## Nb2O5 (P212121, #19), for T = 300 K
r²SCAN results
frequency below which heat is carried in 100 nm grains (50%): 61 cm-1
frequency below which heat is carried in 100 nm grains (90%): 220 cm-1